Computed values

Crystal	Space group	Case	Theory	Remark	Result
SrRhAuGa$_2$ (110)	P4/nmm, no. 129	4.4 Å slab	PBEsol	-	DOS near E$_F$ (about ±0.2 eV) 0.624 states/eV per atom
BaTiRhP2 (barium titanium rhodium phosphide)	No. 119	(100) surface plane, 5.9 Å film	PBEsol	-	DOS near E$_F$ (about ±0.2 eV) 0.750 states/eV per atom
Ti$_2$RuB$_2$ (100)	P4/mbm, no. 127	11.6 Å slab	HISS	-	DOS near E$_F$ (about ±0.2 eV) 0.358 states/eV per atom
BaPtAl$_2$ (11-20)	R3m, no. 160	10.9 Å slab	rMS-RPBEl	doubtful	DOS near E$_F$ (about ±0.2 eV) 0.527 states/eV per atom
Ag$_4$Zn	C2/m, no. 12	-	BLYP	-	DOS near E$_F$ (about ±0.2 eV) 0.271 states/eV per atom
V$_4$Mo$_3$ (0001)	R-3m, no. 166	12.4 Å slab	HSE06	-	DOS near E$_F$ (about ±0.2 eV) 0.721 states/eV per atom
Mo$_2$RuCu	P4mm, no. 99	-	SOGGA	-	DOS near E$_F$ (about ±0.2 eV) 1.034 states/eV per atom; mean Fermi velocity ⟨v$_F$⟩ 2.508 10⁵ m/s
WRhPt (110)	I4mm, no. 107	7.8 Å slab	vdW-DF2	-	DOS near E$_F$ (about ±0.2 eV) 1.008 states/eV per atom
Sr$_4$Au$_2$N (100)	I4/mmm, no. 139	12.6 Å slab	r2SCAN	-	DOS near E$_F$ (about ±0.2 eV) 0.499 states/eV per atom
Sc$_6$ZnAl$_5$ (010)	Cmmm, no. 65	14.2 Å slab	SG4	-	DOS near E$_F$ (about ±0.2 eV) 0.575 states/eV per atom
ZrTa$_3$Ga$_2$ (110)	Fmm2, no. 42	8.9 Å slab	AM05	-	DOS near E$_F$ (about ±0.2 eV) 0.808 states/eV per atom
FeIrGa	P-62m	-	PBEsol	-	DOS near E$_F$ (about ±0.2 eV) 0.583 states/eV per atom; spin polarization near E$_F$ -21.00 %; Hill-averaged shear modulus G$_H$ 67.81 GPa; VRH Young's modulus 182.9 GPa; C$_{11}$ 337.4 GPa; C$_{12}$ 212.8 GPa
MgTaN2	I41/amd	-	rev-vdW-DF2	-	DOS near E$_F$ (about ±0.2 eV) 0.214 states/eV per atom
NiAgCu$_2$Al$_6$	Cm, no. 8	-	HSE06	-	DOS near E$_F$ (about ±0.2 eV) 0.212 states/eV per atom
NbMo$_2$Se$_4$Te$_2$	Cm, no. 8	2D sheet, 1-layer slab	vdW-DF	-	DOS near E$_F$ (about ±0.2 eV) 0.524 states/eV per atom
Ti4Ru5Si	P4/mmm	(101) surface, 11.9 Å film	r2SCAN	-	DOS near E$_F$ (about ±0.2 eV) 0.378 states/eV per atom
MnFePdNi (11-20)	P3m1, no. 156	3.8 Å slab	PBEsol	-	DOS near E$_F$ (about ±0.2 eV) 1.101 states/eV per atom; spin polarization near E$_F$ -15.63 %; max. atomic spin moment m$_s$ 3.761 Bohr magnetons
Sc$_2$C (11-20)	P-3m1, no. 164	9.9 Å slab	SOGGA	-	DOS near E$_F$ (about ±0.2 eV) 0.847 states/eV per atom
Fe$_2$HfSi$_2$ (010)	Pbcm, no. 57	10.4 Å slab	r2SCAN	doubtful	DOS near E$_F$ (about ±0.2 eV) 0.445 states/eV per atom; spin polarization near E$_F$ -26.20 %; max. atomic spin moment m$_s$ 1.986 Bohr magnetons
SrCaAg (001)	C2/m, no. 12	21.7 Å slab	MS-PBEl	-	DOS near E$_F$ (about ±0.2 eV) 0.799 states/eV per atom
PdAu$_6$In$_2$ (100)	C2/m, no. 12	8.9 Å slab	r2SCAN+SOC	doubtful	DOS near E$_F$ (about ±0.2 eV) 0.280 states/eV per atom
Sc3Ni2Ga	P4/mmm	(110) surface, 11.2 Å film	HSE06	-	DOS near E$_F$ (about ±0.2 eV) 0.524 states/eV per atom
BaZnIn4	Cmcm	(110) surface, 9.0 Å film	LDA	doubtful	DOS near E$_F$ (about ±0.2 eV) 0.403 states/eV per atom
AgCu2	I4/mmm	-	PBEsol	-	DOS near E$_F$ (about ±0.2 eV) 0.289 states/eV per atom; mean Fermi velocity ⟨v$_F$⟩ 10.35 10⁵ m/s